## As DB with three Ga back bonds near the HfO2/(110) GaAs interface, 1.2 Å into the GaAs from interface 2, the lower (110) face of GaAs against HfO2, total charge +1, reaction: among the atoms of As-H + H on an anion, a step that breaks As-H and O-H and forms As-H and As-H
HISS results
remark: one path at one site in one model; a more direct path may be much lower; not checked against measurements
transition-state energy relative to an isolated neutral dangling bond, gas-phase H2 and a hole at the valence-band maximum of GaAs: 0.85 eV